SO3 (P212121) by r2SCAN meta-GGA -> density 2.38 g/cm^3, energy above the lowest-energy combination of other phases -185 meV/atom, cohesive energy of the solid 3.99 eV atom⁻¹ [measured: SO3 (phase not stated): density = 2.29 g/cm³ (298 K), cohesive energy = 1480.8 kJ/mol (298 K)]
tetragonal AlCu2Pt (I-4m2, No. 119) by r²SCAN+rVV10 -> density 11.27 g/cm^3, energy above the lowest-energy combination of other phases 46 meV/atom, cohesive energy of the solid 5.03 eV atom⁻¹, total DOS at the Fermi energy 0.31 per eV per atom